DFT results

We ran r2SCAN on an O atom (bonded to 2 In and 2 Zn; 3.70 Å from the defect) at an O vacancy holding two H (charge +2; as one H on metal and a hydroxyl; the missing O was bonded to 2 In, 1 Ga and 1 Zn; nearest metals In at 2.0 Å, Zn at 2.1 Å, Ga at 2.3 Å, In at 2.8 Å and Zn at 3.2 Å) in amorphous InGaZnO4 (a-InGaZnO4) (remark: such values missed their lab check; a learned potential made the glass) and found that its C_Q(¹⁷O) is -3.07 MHz and its asymmetry parameter of the nuclear quadrupole interaction is 0.56.
We ran HSE06 on r²SCAN geometries on an O atom (bonded to 4 Zn; 3.84 Å from the defect) at interstitial H (charge +1; as a hydroxyl; nearest metals Zn at 2.5 Å, Zn at 2.7 Å, In at 2.7 Å, Zn at 2.7 Å and Ga at 2.8 Å) in amorphous In-Ga-Zn oxide (In:Ga:Zn = 1:3:6) (remark: such values missed their lab check; a learned potential made the glass; includes a lasting rearrangement of the glass) and found that its C_Q(¹⁷O) is 1.83 MHz.